Pt₃AgO in P2/m, No. 10 | r2SCAN meta-GGA | density 16.01 g cm⁻³ | signed distance to the hull of all other phases (positive above) 53 meV atom⁻¹ | E_coh 4.73 eV atom⁻¹ | density of states at the Fermi level 0.73 per eV per atom
SmBiMoO₅ in C2/m, No. 12 | r²SCAN+rVV10 | density 7.86 g cm⁻³ | signed distance to the hull of all other phases (positive above) 108 meV atom⁻¹
CoRhSi in Pnma, No. 62 | r2SCAN meta-GGA | density 8.74 g cm⁻³ | signed distance to the hull of all other phases (positive above) 30 meV atom⁻¹ | E_coh 5.50 eV atom⁻¹ | density of states at the Fermi level 0.69 per eV per atom
Cs₈MoAs₁₄O₄ in C2, No. 5 | r²SCAN+rVV10 | density 4.15 g cm⁻³ | signed distance to the hull of all other phases (positive above) 44 meV atom⁻¹ | E_coh 3.39 eV atom⁻¹
Cs₂MnTe₂ in Ibam, No. 72 | r²SCAN+rVV10 | density 4.47 g cm⁻³ | signed distance to the hull of all other phases (positive above) -33 meV atom⁻¹ | E_coh 3.12 eV atom⁻¹
Cu20Be6Si in Fm-3m | r2SCAN meta-GGA | density 7.69 g cm⁻³ | signed distance to the hull of all other phases (positive above) 63 meV atom⁻¹ | E_coh 3.90 eV atom⁻¹ | density of states at the Fermi level 0.24 per eV per atom
KSrTiOsO₆ in F4̄3m, No. 216 | r²SCAN+U | density 6.40 g cm⁻³ | signed distance to the hull of all other phases (positive above) 10 meV atom⁻¹ | density of states at the Fermi level 0.09 per eV per atom
InGe₃N₃ in R3̄, No. 148 | r2SCAN meta-GGA | density 4.68 g cm⁻³ | signed distance to the hull of all other phases (positive above) 182 meV atom⁻¹ | E_coh 4.00 eV atom⁻¹ | density of states at the Fermi level 0.22 per eV per atom
Ta₅Ge in P2₁/m, No. 11 | r2SCAN meta-GGA | density 15.43 g cm⁻³ | signed distance to the hull of all other phases (positive above) 15 meV atom⁻¹ | E_coh 7.48 eV atom⁻¹ | density of states at the Fermi level 0.72 per eV per atom
Ga2AlB3 in P-1 | r2SCAN meta-GGA | density 4.38 g cm⁻³ | signed distance to the hull of all other phases (positive above) 99 meV atom⁻¹ | E_coh 4.58 eV atom⁻¹ | density of states at the Fermi level 0.25 per eV per atom
Lu₂RuO₆ in I4/mmm, No. 139 | r2SCAN meta-GGA | density 8.13 g cm⁻³ | signed distance to the hull of all other phases (positive above) 287 meV atom⁻¹ | E_coh 5.86 eV atom⁻¹ | density of states at the Fermi level 0.17 per eV per atom
Nb2W3Mo4 in P-3m1 | r2SCAN meta-GGA | density 12.80 g cm⁻³ | signed distance to the hull of all other phases (positive above) -1 meV atom⁻¹ | E_coh 6.68 eV atom⁻¹ | density of states at the Fermi level 0.43 per eV per atom
CuPtMo₂S₆ in P3m1, No. 156 | r²SCAN+rVV10 | density 6.15 g cm⁻³ | signed distance to the hull of all other phases (positive above) 56 meV atom⁻¹ | E_coh 4.77 eV atom⁻¹ | density of states at the Fermi level 0.32 per eV per atom
TaVSbTe6 in P-3 | r²SCAN+rVV10 | density 7.03 g cm⁻³ | signed distance to the hull of all other phases (positive above) 73 meV atom⁻¹ | E_coh 3.75 eV atom⁻¹ | density of states at the Fermi level 0.44 per eV per atom
Ti₃MoN₅ in I4̄, No. 82 | r2SCAN meta-GGA | density 5.59 g cm⁻³ | E_coh 6.27 eV atom⁻¹
LaGaWO6 in P2/c | r2SCAN meta-GGA | density 6.56 g cm⁻³ | signed distance to the hull of all other phases (positive above) 97 meV atom⁻¹ | E_coh 6.21 eV atom⁻¹